1. NiSi$_{2}$O$_{5}$ (P1): r²SCAN+U E$_{f}$ -2.59 eV per atom
2. Pt$_{2}$SeO$_{5}$ (P3m1): r²SCAN+rVV10 E$_{f}$ -0.45 eV per atom
3. francium silver bismuth bromide Fr2AgBiBr6 (#225): HSEsol E$_{f}$ -1.22 eV per atom
4. VIn$_{2}$AsSe$_{6}$ (P2$_{1}$/m): r²SCAN+rVV10 E$_{f}$ -0.59 eV per atom
5. Mo$_{3}$Ta$_{3}$C (P4mm), spin polarisation off: r²SCAN E$_{f}$ -0.25 eV per atom
6. Ir$_{2}$SiO$_{6}$ (P2$_{1}$): r²SCAN E$_{f}$ -1.55 eV per atom
7. TiCaC (P$\bar{3}$m1): r²SCAN E$_{f}$ -0.18 eV per atom
8. AlNbMoO7 (P-1): r²SCAN+rVV10 E$_{f}$ -2.70 eV per atom